DFT results

Task: estimate the GGA-PBEsol result for Zn substituting for Ga in Au5Ga2Ge2 (space group C2/m) (1 in 6).
Answer: average DOS within approximately ±0.4 eV of the Fermi level 0.355 states/eV per atom

Q: What does vdW-DF3-opt1 give for the Ge2La2Pd(010) surface (space group #12) (thickness t = 8.8 Å) (remark: doubtful: it includes the strain energy of another functional's geometry)?
A: The specific surface energy is 1.32 J/m^2.

Q: What does AM05 give for CrMo4Ta (space group #10)?
A: The average DOS within approximately ±0.4 eV of the Fermi level is 0.605 states/eV per atom.

Q: What does GGA-PBEsol give for Ca6GePd2 (space group #157)?
A: The a is 7.755 Å and the lattice constant c is 4.614 Å.

Q: What does r²SCAN give for Bi2O6W (space group #12)?
A: The electron effective mass is 2.68 m0.

Q: What does DFT-LDA give for the point defect Ni_Mn (site 1 of 2) in Mn (space group #194) (4.17% Ni doping) (remark: doubtful: the average over energy may be far from the value at the Fermi level itself, and can even change the other way)?
A: The average DOS within approximately ±0.4 eV of the Fermi level is 1.395 states/eV per atom.

Q: What does HSE give for I substituting for Te (site 1 of 2) in MgCu2SiSTe3 (space group Cm) (1 in 12)?
A: The substitution energy is 0.90 eV.

Task: estimate the optB88-vdW result for the point defect Bi_Sb in Au2In2SbSn (space group #115) (site fraction 1/4) (remark: doubtful: it includes the strain energy of another functional's geometry).
Answer: substitution energy -0.02 eV

Task: estimate the HSE result for the AsIn5N2Sb2(010) surface (space group #8) (thickness t = 4.0 Å).
Answer: electron affinity 3.40 eV

Task: estimate the MS0 result for the point defect P_S (2-fold site) in a sheet of S3Sn2 (site fraction 1/18).
Answer: WF 5.27 eV

Task: estimate the r²SCAN result for a thin (10-10)-oriented layer of Br3RbV (around 13 Å in thickness).
Answer: highest spin magnetic moment among all atomic sites 2.644 μ_B

Q: What does r²SCAN give for Cr2MnO8W (space group #65) (remark: not the ground state)?
A: The formation enthalpy is -2.25 eV atom⁻¹.

Q: What does EAM (force field) give for Co2Fe8Ni5Pt (space group #121) (intermediate defect pair) (remark: doubtful: it relaxed to a cell whose proportions differ from the given one's by over 8%)?
A: The pair interaction energy (negative = attractive) is -0.023 eV.

Q: What does GGA-PBEsol give for the neutral point defect V_Pd in AgPd4Sr (space group #216) (24-atom supercell, referenced to the pure elements)?
A: The ΔEf is 1.50 eV.

Q: What does r²SCAN give for the point defect Ge_Al in AlO3Sn (space group #162) (site fraction 1/6)?
A: The substitution energy is 4.83 eV.

Q: What does HSE give for CdHgSeTe (space group #8)?
A: The formation enthalpy is -0.47 eV atom⁻¹.

Q: What does DFT-LDA give for the Ga3N2P(100) surface (space group #44) (thickness t = 5.1 Å) (remark: doubtful: it includes the strain energy of another functional's geometry)?
A: The specific surface energy is 1.38 J/m^2.

Task: estimate the BEEF-vdW result for the neutral point defect V_S (3-fold site) in CaCd2Cs2S4 (space group #12) (36-atom supercell, referenced to the pure elements) (remark: doubtful: it includes the strain energy of another functional's geometry).
Answer: ΔEf 2.28 eV

Task: estimate the r²SCAN result for the (110) surface of RhCo2Ni2Al5 (space group P4/mmm) (4.0 Å film).
Answer: WF 4.72 eV

Task: estimate the BLYP result for the neutral point defect C_i in LaMgSn (space group #194) (supercell size: 36 atoms).
Answer: average DOS within approximately ±0.4 eV of the Fermi level 0.552 states/eV per atom

Q: What does r²SCAN+SOC give for Al3IrNb2 (space group #194)?
A: The theoretical band gap is 0.00 eV.

Task: estimate the PBE0 result for a neutral H interstitial in KIBr6 (space group P-1) (24-atom cell).
Answer: theoretical widest gap in the density of states around EF 2.341 eV, theoretical electronic gap between occupied and empty levels 2.341 eV, net magnetic moment of the simulation cell (spin only) 1 μ_B and highest spin magnetic moment among all atomic sites 0.390 μ_B

Task: estimate the optB88-vdW result for the point defect Mn_Fe in Al9BaFe2 (space group #191) (25% Mn doping).
Answer: average DOS within approximately ±0.4 eV of the Fermi level 0.590 states/eV per atom, spin polarization near the Fermi level -12.27 %, net magnetic moment of the simulation cell (spin only) 1.644 μ_B and highest spin magnetic moment among all atomic sites 1.015 μ_B

Task: estimate the HSE result for Ag3Ca4Rh (space group #166) (remark: doubtful: it includes the strain energy of another functional's geometry).
Answer: formation enthalpy -0.29 eV atom⁻¹

Q: What does HSE give for Br2Cl4Rb2Zr (space group #12)?
A: The cell volume per atom is 33.4 Å3/atom.

Task: estimate the r²SCAN+D3(BJ) result for the As3BGa2(100) surface (space group #119) (thickness t = 3.8 Å).
Answer: ionization energy 4.99 eV

Task: estimate the r²SCAN result for the In2Te3(0001) surface (space group #167) (thickness t = 13.3 Å).
Answer: average nearest-neighbour interatomic distance 2.940 Å, height difference between the highest and lowest nuclei in the film 10.35 Å and minimum interatomic distance 2.878 Å

Q: What does GGA-PBEsol give for the point defect Ga_Zn (4-fold site) in CrF5SZn (space group #1) (site fraction 1/4)?
A: The substitution energy is -0.70 eV.

Task: estimate the DFT-LDA result for CdMgSe3Zn (space group #44).
Answer: theoretical band gap 1.36 eV

Task: estimate the MACE-MPA-0+D3(BJ) (machine-learned potential) result for the point defect Nb_Hf (site 2 of 4) in Hf4S5Se3 (space group #156) (site fraction 1/12).
Answer: substitution energy 1.99 eV

Task: estimate the r²SCAN+rVV10 result for the point defect Hf_Sc in NiScZn4 (space group #51) (site fraction 1/4).
Answer: average DOS within approximately ±0.4 eV of the Fermi level 0.438 states/eV per atom

Q: What does r²SCAN give for Nb substituting for Zr in Zr2Pd9Ge (space group P4/mmm) (1 in 4)?
A: The a is 3.959 Å, the lattice constant c is 11.85 Å, the doped-site bond distance d_avg, averaged over the 12 nearest neighbours is 2.782 Å and the relative change in mean atomic volume is -0.719 %.